First-principles data

compound, space group, case, method, remark, defect formation energy [eV]
wulfenite (PbMoO4), "I41/a, no. 88", "neutral Mo self-interstitial, 24-atom supercell, referenced to the pure elements", r²SCAN, -, 2.3
CdHgS2, R3m, "neutral S vacancy (next to 1 Cd and 3 Hg), 28-atom cell, from the pure elements", LDA, doubtful: it includes the strain energy of another functional's geometry, 2.3
paratellurite (TeO2), -, "neutral O self-interstitial, Te-rich case, periodic cell with 24 atoms", GGA-PBE, -, 2.9
Sr2Ca2Sb2O, Imm2, "neutral Sr-on-Ca antisite (14-fold site), 35-atom cell, from the pure elements", GGA-PBE, doubtful: it includes the strain energy of another functional's geometry, 0.3